DFT results

formula & space group & functional & result \\
\hline
FePtAl & Cmcm & r2SCAN & ε$_2$ at 3 eV excluding the intraband (Drude) term 11; ε$_2$ at 5 eV excluding the intraband (Drude) term 7.5 \\
CaLaN4 & C2 & r2SCAN & ε$_2$ at 3 eV excluding the intraband (Drude) term 2.2; ε$_2$ at 5 eV excluding the intraband (Drude) term 3.6 \\
NaTlTe$_2$ & P-6m2, #187 & r²SCAN+rVV10 & ε$_2$ at 3 eV excluding the intraband (Drude) term 5.0; ε$_2$ at 5 eV excluding the intraband (Drude) term 8.4 \\
CaRu$_2$SiC & Cmcm, #63 & r2SCAN & ε$_2$ at 3 eV excluding the intraband (Drude) term 14; ε$_2$ at 5 eV excluding the intraband (Drude) term 7.0 \\
FeCoGaSi & F-43m, #216 & r2SCAN & ε$_2$ at 0.5 eV excluding the intraband (Drude) term 24; ε$_2$ at 0.75 eV excluding the intraband (Drude) term 22; ε$_2$ at 1 eV excluding the intraband (Drude) term 24; ε$_2$ at 1.25 eV excluding the intraband (Drude) term 25; ε$_2$ at 1.5 eV excluding the intraband (Drude) term 26; ε$_2$ at 2 eV excluding the intraband (Drude) term 19 \\
YbPtGe2 & Immm & r2SCAN & ε$_2$ at 3 eV excluding the intraband (Drude) term 11; ε$_2$ at 5 eV excluding the intraband (Drude) term 9.9 \\
Sr2Ir4InGe3 & P-4m2 & r2SCAN & ε$_2$ at 3 eV excluding the intraband (Drude) term 8.8; ε$_2$ at 5 eV excluding the intraband (Drude) term 5.8 \\
La2Au4Al3Ge & P-4m2 & r2SCAN & ε$_2$ at 0.5 eV excluding the intraband (Drude) term 59; ε$_2$ at 0.75 eV excluding the intraband (Drude) term 31; ε$_2$ at 1 eV excluding the intraband (Drude) term 27; ε$_2$ at 1.25 eV excluding the intraband (Drude) term 21; ε$_2$ at 1.5 eV excluding the intraband (Drude) term 18; ε$_2$ at 2 eV excluding the intraband (Drude) term 21 \\
Sr2RhPtAl4 & Amm2 & r2SCAN & ε$_2$ at 0.5 eV excluding the intraband (Drude) term 55; ε$_2$ at 0.75 eV excluding the intraband (Drude) term 42; ε$_2$ at 1 eV excluding the intraband (Drude) term 25; ε$_2$ at 1.25 eV excluding the intraband (Drude) term 21; ε$_2$ at 1.5 eV excluding the intraband (Drude) term 15; ε$_2$ at 2 eV excluding the intraband (Drude) term 8.1 \\
La$_2$Pt$_3$CuGe$_4$ & P-4m2, #115 & r2SCAN & ε$_2$ at 0.5 eV excluding the intraband (Drude) term 56; ε$_2$ at 0.75 eV excluding the intraband (Drude) term 36; ε$_2$ at 1 eV excluding the intraband (Drude) term 25; ε$_2$ at 1.25 eV excluding the intraband (Drude) term 21; ε$_2$ at 1.5 eV excluding the intraband (Drude) term 17; ε$_2$ at 2 eV excluding the intraband (Drude) term 11 \\
Sc5Mg4Ag & P4/mmm & r2SCAN & ε$_2$ at 3 eV excluding the intraband (Drude) term 7.1; ε$_2$ at 5 eV excluding the intraband (Drude) term 6.6 \\
Te$_2$Se & P6$_3$/mmc, #194 & r²SCAN+rVV10 & ε$_2$ at 0.5 eV excluding the intraband (Drude) term 207; ε$_2$ at 0.75 eV excluding the intraband (Drude) term 243; ε$_2$ at 1 eV excluding the intraband (Drude) term 127; ε$_2$ at 1.25 eV excluding the intraband (Drude) term 73; ε$_2$ at 1.5 eV excluding the intraband (Drude) term 46; ε$_2$ at 2 eV excluding the intraband (Drude) term 20 \\
CrNi$_5$As & P4/mmm, #123 & r2SCAN & ε$_2$ at 0.5 eV excluding the intraband (Drude) term 68; ε$_2$ at 0.75 eV excluding the intraband (Drude) term 45; ε$_2$ at 1 eV excluding the intraband (Drude) term 42; ε$_2$ at 1.25 eV excluding the intraband (Drude) term 42; ε$_2$ at 1.5 eV excluding the intraband (Drude) term 47; ε$_2$ at 2 eV excluding the intraband (Drude) term 28 \\
HfTaMo & I4mm, #107 & r2SCAN & ε$_2$ at 3 eV excluding the intraband (Drude) term 20; ε$_2$ at 5 eV excluding the intraband (Drude) term 15 \\
Cu$_2$Ag$_2$Au$_5$ & C2/m, #12 & r2SCAN & ε$_2$ at 0.5 eV excluding the intraband (Drude) term 83; ε$_2$ at 0.75 eV excluding the intraband (Drude) term 33; ε$_2$ at 1 eV excluding the intraband (Drude) term 12; ε$_2$ at 1.25 eV excluding the intraband (Drude) term 7.4; ε$_2$ at 1.5 eV excluding the intraband (Drude) term 5.6; ε$_2$ at 2 eV excluding the intraband (Drude) term 6.5 \\
BaIrZn3 & Pm-3m & r2SCAN & ε$_2$ at 0.5 eV excluding the intraband (Drude) term 5.7; ε$_2$ at 0.75 eV excluding the intraband (Drude) term 5.4; ε$_2$ at 1 eV excluding the intraband (Drude) term 4.1; ε$_2$ at 1.25 eV excluding the intraband (Drude) term 4.5; ε$_2$ at 1.5 eV excluding the intraband (Drude) term 3.9; ε$_2$ at 2 eV excluding the intraband (Drude) term 4.0 \\
Zr$_2$AuO & Cmcm, #63 & r2SCAN & ε$_2$ at 0.5 eV excluding the intraband (Drude) term 41; ε$_2$ at 0.75 eV excluding the intraband (Drude) term 36; ε$_2$ at 1 eV excluding the intraband (Drude) term 34; ε$_2$ at 1.25 eV excluding the intraband (Drude) term 34; ε$_2$ at 1.5 eV excluding the intraband (Drude) term 37; ε$_2$ at 2 eV excluding the intraband (Drude) term 21 \\
Y$_2$Ir$_3$CuGa$_4$ & P-4m2, #115 & r2SCAN & ε$_2$ at 3 eV excluding the intraband (Drude) term 11; ε$_2$ at 5 eV excluding the intraband (Drude) term 7.6 \\
Sc$_6$ZnP$_2$Se$_3$ & C2/m, #12 & r2SCAN & ε$_2$ at 3 eV excluding the intraband (Drude) term 8.2; ε$_2$ at 5 eV excluding the intraband (Drude) term 8.1 \\
Cr2RuN & R3m & r2SCAN & ε$_2$ at 3 eV excluding the intraband (Drude) term 23; ε$_2$ at 5 eV excluding the intraband (Drude) term 9.4 \\
Zr$_2$Mn & P-3m1, #164 & r2SCAN & ε$_2$ at 3 eV excluding the intraband (Drude) term 17; ε$_2$ at 5 eV excluding the intraband (Drude) term 10 \\
ScPd$_9$Te$_2$ & P4/mmm, #123 & r2SCAN & ε$_2$ at 3 eV excluding the intraband (Drude) term 13; ε$_2$ at 5 eV excluding the intraband (Drude) term 7.2 \\
Ba2AuS & Pmmn & r²SCAN+rVV10 & ε$_2$ at 0.5 eV excluding the intraband (Drude) term 11; ε$_2$ at 0.75 eV excluding the intraband (Drude) term 15; ε$_2$ at 1 eV excluding the intraband (Drude) term 9.9; ε$_2$ at 1.25 eV excluding the intraband (Drude) term 9.2; ε$_2$ at 1.5 eV excluding the intraband (Drude) term 2.6; ε$_2$ at 2 eV excluding the intraband (Drude) term 0.64 \\
Ta$_2$RuPt$_6$ & C2/m, #12 & r2SCAN & ε$_2$ at 0.5 eV excluding the intraband (Drude) term 87; ε$_2$ at 0.75 eV excluding the intraband (Drude) term 56; ε$_2$ at 1 eV excluding the intraband (Drude) term 49; ε$_2$ at 1.25 eV excluding the intraband (Drude) term 43; ε$_2$ at 1.5 eV excluding the intraband (Drude) term 39; ε$_2$ at 2 eV excluding the intraband (Drude) term 27 \\